Calculated properties

compound & symmetry & case & method & remark & enthalpy of formation [eV atom⁻¹] \\
\hline
CdSnAsP & Cc & - & WC & doubtful: it includes the strain energy of another functional's geometry & -0.09 \\
B$_2$S$_2$Te & P$\bar{3}$m1, #164 & ultrathin sheet, 1L nanosheet & PBE+D3(BJ) & - & 0.09 \\
K$_2$Cu$_2$Cl$_3$Br$_3$ & Cm, #8 & - & GGA-PBEsol & - & -1.06 \\
TaNbN2 & Pmm2 & - & DFT-LDA & - & -1.58 \\
GaAl$_2$AsSb$_2$ & P3m1, #156 & - & GGA-PBEsol & doubtful: it includes the strain energy of another functional's geometry & -0.19 \\
In$_3$Sb$_3$SeS$_8$ & Cm, #8 & - & PBE+D3(BJ) & - & -0.49 \\
Hf$_3$ZrSe$_8$ & C2/m, #12 & - & DFT-LDA & doubtful: it includes the strain energy of another functional's geometry & -1.32 \\
Sb4Se3Te3 & Pm & - & r2SCAN+D4 & doubtful: it includes the strain energy of another functional's geometry & -0.19 \\